* Fr2NaGdBr6 (space group Fm-3m): r2SCAN+rVV10 shifted to the HSE06 gap onset of direct absorption at 10 per μm 6.50 eV, direct absorption at 589 nm 0.00 per μm, efficiency of an ideal solar cell 0.5 μm thick by direct absorption 0.0 %
* AgTcO₄Br (space group C2/m): r2SCAN shifted to the HSE06 gap onset of direct absorption at 10 per μm 1.59 eV, efficiency of an ideal solar cell 0.5 μm thick by direct absorption 27.5 %
* pyrochlore Y2Hf2O7 (space group Fd-3m): r2SCAN shifted to the HSE06 gap onset of direct absorption at 10 per μm 6.50 eV, direct absorption at 589 nm 0.00 per μm, efficiency of an ideal solar cell 0.5 μm thick by direct absorption 0.0 %
* Cs₂KCrBr₆ (space group Fm3̄m): r2SCAN+U+rVV10 shifted to the HSE06 gap onset of direct absorption at 10 per μm 3.69 eV, direct absorption at 589 nm 0.00 per μm, efficiency of an ideal solar cell 0.5 μm thick by direct absorption 1.4 %
* Bi4Si3O12 (space group I-43d): r2SCAN shifted to the HSE06 gap onset of direct absorption at 10 per μm 5.57 eV, direct absorption at 589 nm 0.00 per μm, efficiency of an ideal solar cell 0.5 μm thick by direct absorption 0.0 %
* RbK3H4 (space group Pm-3m): r2SCAN shifted to the HSE06 gap onset of direct absorption at 10 per μm 4.46 eV, direct absorption at 589 nm 0.00 per μm, efficiency of an ideal solar cell 0.5 μm thick by direct absorption 0.0 %
* Na3Co(CO3)2Cl (space group Fd-3): r2SCAN+U shifted to the HSE06 gap onset of direct absorption at 10 per μm 6.16 eV, direct absorption at 589 nm 0.00 per μm, efficiency of an ideal solar cell 0.5 μm thick by direct absorption 0.0 %
* CaFe₃Si₂O₈(OH) (space group Pnma): r2SCAN+U shifted to the HSE06 gap onset of direct absorption at 10 per μm 1.65 eV, efficiency of an ideal solar cell 0.5 μm thick by direct absorption 18.0 %
* pyrochlore Er₂Sn₂O₇: r2SCAN shifted to the HSE06 gap onset of direct absorption at 10 per μm 5.75 eV, direct absorption at 589 nm 0.00 per μm, efficiency of an ideal solar cell 0.5 μm thick by direct absorption 0.0 %
* Mg2Hg2OF6 (space group Fd-3m): r2SCAN shifted to the HSE06 gap onset of direct absorption at 10 per μm 4.63 eV, direct absorption at 589 nm 0.00 per μm, efficiency of an ideal solar cell 0.5 μm thick by direct absorption 0.5 %
* Cs₂SnVCl₆ (space group Fm3̄m): r2SCAN+U+rVV10 shifted to the HSE06 gap onset of direct absorption at 10 per μm 4.56 eV, direct absorption at 589 nm 0.00 per μm, efficiency of an ideal solar cell 0.5 μm thick by direct absorption 0.9 %
* double perovskite Cs₂NaFeCl₆: r2SCAN+U+rVV10 shifted to the HSE06 gap onset of direct absorption at 10 per μm 3.52 eV, direct absorption at 589 nm 0.00 per μm, efficiency of an ideal solar cell 0.5 μm thick by direct absorption 2.3 %
* Suzuki-type Li6MgBr8 (space group Fm-3m): r2SCAN shifted to the HSE06 gap onset of direct absorption at 10 per μm 6.89 eV, direct absorption at 589 nm 0.00 per μm, efficiency of an ideal solar cell 0.5 μm thick by direct absorption 0.0 %
* Ba₂AlNbO₆ (space group Fm3̄m): r2SCAN shifted to the HSE06 gap onset of direct absorption at 10 per μm 4.95 eV, direct absorption at 589 nm 0.00 per μm, efficiency of an ideal solar cell 0.5 μm thick by direct absorption 0.0 %
* Mn₃Cr₄CmO₁₂ (space group Im3̄): r2SCAN+U shifted to the HSE06 gap onset of direct absorption at 10 per μm 3.70 eV, direct absorption at 589 nm 0.00 per μm, efficiency of an ideal solar cell 0.5 μm thick by direct absorption 2.2 %
* IrSe2 (space group P-1): r2SCAN+rVV10 shifted to the HSE06 gap onset of direct absorption at 10 per μm 1.68 eV, direct absorption at 589 nm 21 per μm
* Cs₂LiAcCl₆ (space group Fm3̄m): r2SCAN+rVV10 shifted to the HSE06 gap onset of direct absorption at 10 per μm 7.03 eV, direct absorption at 589 nm 0.00 per μm, efficiency of an ideal solar cell 0.5 μm thick by direct absorption 0.0 %
* SrRhAtO₆ (space group P312): r2SCAN shifted to the HSE06 gap onset of direct absorption at 10 per μm 1.66 eV, efficiency of an ideal solar cell 0.5 μm thick by direct absorption 23.8 %
* CsAg3Cd4F12 (space group Im-3): r2SCAN shifted to the HSE06 gap onset of direct absorption at 10 per μm 6.30 eV, direct absorption at 589 nm 0.00 per μm, efficiency of an ideal solar cell 0.5 μm thick by direct absorption 0.7 %
* Rb3HPo (space group Pm-3m): r2SCAN+rVV10 shifted to the HSE06 gap onset of direct absorption at 10 per μm 3.44 eV, direct absorption at 589 nm 0.00 per μm, efficiency of an ideal solar cell 0.5 μm thick by direct absorption 5.4 %
* Rb2CoF6 (space group Fm-3m): r2SCAN+U shifted to the HSE06 gap onset of direct absorption at 10 per μm 5.02 eV, direct absorption at 589 nm 0.00 per μm, efficiency of an ideal solar cell 0.5 μm thick by direct absorption 0.0 %
* Fr3GaF6 (space group Fm-3m): r2SCAN shifted to the HSE06 gap onset of direct absorption at 10 per μm 8.74 eV, direct absorption at 589 nm 0.00 per μm, efficiency of an ideal solar cell 0.5 μm thick by direct absorption 0.0 %
* Mg₃CdTe₄ (space group P4̄3m): r2SCAN+rVV10 shifted to the HSE06 gap onset of direct absorption at 10 per μm 3.52 eV, direct absorption at 589 nm 0.00 per μm, efficiency of an ideal solar cell 0.5 μm thick by direct absorption 7.1 %
* Cs2MnF6 (space group Fm-3m): r2SCAN+U shifted to the HSE06 gap onset of direct absorption at 10 per μm 6.55 eV, direct absorption at 589 nm 0.00 per μm, efficiency of an ideal solar cell 0.5 μm thick by direct absorption 0.0 %